According to hybrid DFT (HSE06), MgNi2B2O6 [Pnn2, #34] has a band gap narrowing due to parallel spin alignment (HSE06) of 0.47 eV and a HSE06 energy gap of the FM spin configuration of 4.79 eV. According to hybrid DFT (HSE06), Be3MnTe4 (beryllium manganese telluride) [I-42m, #121] has a band gap narrowing due to parallel spin alignment (HSE06) of 0.51 eV and a HSE06 energy gap of the FM spin configuration of 1.97 eV. According to hybrid DFT (HSE06), Rb2MgMnF6 (rubidium magnesium manganese fluoride) [P4/mmm, #123] has a band gap narrowing due to parallel spin alignment (HSE06) of 0.90 eV and a HSE06 energy gap of the FM spin configuration of 5.12 eV. According to hybrid DFT (HSE06), V3SBr7 [P3m1, #156] has a band gap narrowing due to parallel spin alignment (HSE06) of 0.17 eV and a HSE06 energy gap of the FM spin configuration of 2.18 eV. At the hybrid DFT (HSE06) level, Ni2(BO3)(BrO3) [R3] shows a band gap narrowing due to parallel spin alignment (HSE06) of 0.42 eV and a HSE06 energy gap of the FM spin configuration of 4.12 eV. At the hybrid DFT (HSE06) level, MnBiSe2Br [R3m, #160] shows a band gap narrowing due to parallel spin alignment (HSE06) of 0.12 eV and a HSE06 energy gap of the FM spin configuration of 1.77 eV. According to hybrid DFT (HSE06), lutetium chromite [R3c, #161] has a band gap narrowing due to parallel spin alignment (HSE06) of 0.43 eV and a HSE06 energy gap of the FM spin configuration of 4.18 eV. At the hybrid DFT (HSE06) level, perovskite lutetium manganite shows a band gap narrowing due to parallel spin alignment (HSE06) of 0.78 eV and a HSE06 energy gap of the FM spin configuration of 1.89 eV. At the hybrid DFT (HSE06) level, manganese(II) fluoride [Pa-3, #205] shows a band gap narrowing due to parallel spin alignment (HSE06) of 0.52 eV and a HSE06 energy gap of the FM spin configuration of 4.14 eV. According to hybrid DFT (HSE06), hexagonal manganese telluride has a band gap narrowing due to parallel spin alignment (HSE06) of 1.04 eV and a HSE06 energy gap of the FM spin configuration of 0.28 eV.